DFT results

According to r2SCAN on HSE06 geometries, the Si self-interstitial in 4H-silicon carbide (P6_3mc, No. 186) (4H polytype, charge +1, spin 1/2, about C1 symmetry, nucleus: Si with 4 C at 1.82 to 2.02 Å and 1 Si at 2.36 Å, with the most spin) (remark: this charge is never the stable one; probably depends on the cell's size; sensitive to the k-mesh) has a Voronoi atomic spin population ρ of 0.069 electrons.
At the DD-PBE0 on HSE06 geometries level, substitutional Ga neighboring substitutional Te in silicon (Si) (charge 0, spin 1/2, about C3v symmetry, nucleus: Si with 4 Si at 2.35 to 2.36 Å, 3.65 Å from the atom with the most spin, mean of 6 alike) (remark: the cell is far too small for this state; sensitive to the k-mesh) shows a Voronoi atomic spin population ρ of 0.011 electrons.
At the DD-PBE0 on HSE06 geometries level, an Al substitutional on Zr neighboring a La substitutional on Zr in HZO (HfZrO4) (Pc, No. 7) (polar orthorhombic phase, Hf and Zr in alternate (001) planes, charge -1, spin 1/2, about C1 symmetry, nucleus: Hf with 7 O at 2.05 to 2.21 Å, 2.21 Å from the atom with the most spin) (remark: this charge is never the stable one) shows a Voronoi atomic spin population ρ of -0.013 electrons.
At the PBEsol on HSE06 geometries level, a Hf substitutional on Al neighboring a Zr substitutional on Al in aluminum nitride (AlN) (charge 0, spin 1, about Cs symmetry, nucleus: Al with 4 N at 1.86 to 1.90 Å, 3.2 Å from the atom with the most spin, mean of 2 alike) (remark: the ground state is unsure) shows a Voronoi atomic spin population ρ of 0.008 electrons.
At the DD-PBE0 on HSE06 geometries level, an Y substitutional on Hf neighboring a H interstitial in m-hafnium dioxide (charge +1, spin 1/2, about C1 symmetry, nucleus: Hf with 7 O at 2.06 to 2.19 Å, 2.17 Å from the atom with the most spin) shows a Voronoi atomic spin population ρ of -0.014 electrons.
According to r2SCAN on HSE06 geometries, C on O's site next to Y on Al's site in α-Al2O3 (R-3c) (charge 0, spin 1, about C1 symmetry, nucleus: Y with 5 O at 2.06 to 2.33 Å and 1 C at 2.35 Å, part of the defect, 2.35 Å from the atom with the most spin) has a Voronoi atomic spin population ρ of 0.069 electrons.
At the HSE06 level, a Hg substitutional on Si in β-silicon nitride (charge -3, spin 1/2, about Cs symmetry, nucleus: Si with 4 N at 1.65 to 1.77 Å, 2.9 Å from the atom with the most spin, mean of 2 alike) (remark: this charge is never the stable one) shows a Voronoi atomic spin population ρ of -0.001 electrons, a s-projected spin magnetization within the atom's PAW sphere of -0.001 electrons and an atomic p spin population ρp (PAW sphere) of -0.001 electrons.
At the r2SCAN on HSE06 geometries level, a Sc substitutional on Zr neighboring a H interstitial in monoclinic zirconium oxide (P2_1/c, No. 14) (charge -1, spin 1/2, about C1 symmetry, nucleus: Zr with 7 O at 2.13 to 2.26 Å, with the most spin) (remark: this charge is never the stable one) shows a Voronoi atomic spin population ρ of 0.304 electrons.
At the HSE06 level, a B substitutional on Ga neighboring a vacancy on the Ga sublattice in gallium(III) arsenide (GaAs) (charge -2, spin 1/2, about Cs symmetry, nucleus: Ga with 4 As at 2.45 to 2.49 Å, 6.1 Å from the atom with the most spin, mean of 2 alike) shows a Voronoi atomic spin population ρ of 0.017 electrons, a s-projected spin magnetization within the atom's PAW sphere of 0.003 electrons, an atomic p spin population ρp (PAW sphere) of 0.012 electrons and a d-orbital spin population in the atom's PAW sphere of 0.001 electrons.